Simulation summary

| Formula | Space group | Case | Method | Result |
|---|---|---|---|---|
| monoclinic CsKLi$_{2}$ZrTe$_{4}$ | P2 | in the unit cell of CsKLi$_{2}$ZrSe$_{4}$ | DD-RSH-CAM | calculated lowest direct band-gap energy E$_{dir}$ 2.538 eV |
| tetragonal YRe$_{2}$Ga$_{2}$C | P4/mmm | - | WC | density of states within about 0.2 eV of the Fermi energy 0.444 states/eV per atom |